tetragonal TlBF4 [I41/amd] by GGA-PBE => enthalpy of formation -2.6 eV atom⁻¹
Li2ScPS [P-3m1] by r²SCAN => ρ_calc 2.40 g/cm3, cohesion energy 4.18 eV atom⁻¹
tetragonal Cs2CoMn2Te4 [P4222] by r²SCAN+rVV10 => enthalpy of formation -0.8 eV atom⁻¹
orthorhombic YPt2 [Cmcm], spin-restricted by r²SCAN => bulk modulus K 155 GPa
PaHf2O6 [P42/mnm] by GGA-PBE => maximum local magnetic moment 0.72 μ_B, net magnetization 0.09 T, absolute spin polarisation at the Fermi level 99 %, energy of the lowest non-ferromagnetic order relative to the ferromagnetic state 4 meV per magnetic atom
cubic Li2PtH6 [Fm-3m] by GGA-PBEsol => cell volume per atom 8 Å3/atom
monoclinic Cs3Ag2AuSb2 [C2/m] by HSE => calculated energy gap 1.8 eV
triclinic Ba2SrTaO6 [P1] by GGA-PBEsol => ρ_calc 6.58 g/cm3
MnNi6AlH [F-43m] by r²SCAN => net magnetization 0.7 μ_B/atom
monoclinic HfTeSe2 [P21/m] by HSE => calculated E_g^dir 0.34 eV
tetragonal CaCu2S2 [I41/amd], temperature: 300 by PET-OMat, anharmonic (SCPH), at 300 K, on a structure that the potential relaxed and DFT didn't => volume at 300 K from SCPH with a machine-learned potential 20.05 Å3/atom
tetragonal CeB3 [P4/mbm] by GGA-PBE => cell volume per atom 12 Å3/atom
Th2V2Fe15 [R-3m] by r²SCAN => maximum local magnetic moment 2.81 μ_B, net magnetization 1.38 T, absolute spin polarisation at the Fermi level 46 %
monoclinic Zn(HSeO3)2·2H2O [P21/c] by r²SCAN+rVV10 => ρ_calc 3.43 g/cm3, formation energy ΔE_cp relative to the most competing phases 26 meV/atom, cohesion energy 3.63 eV atom⁻¹; vs experiment: density 3.271 g/cm³ (calculated from lattice parameters, X-ray)
rhombohedral NaLaZr2O6 [R3] by r²SCAN+rVV10 => calculated energy gap 4.4 eV
hexagonal UAlSi [P-6m2] by r²SCAN => ρ_calc 7.96 g/cm3, formation energy ΔE_cp relative to the most competing phases 33 meV/atom, cohesion energy 4.90 eV atom⁻¹, D(E_F) 0.43 per eV per atom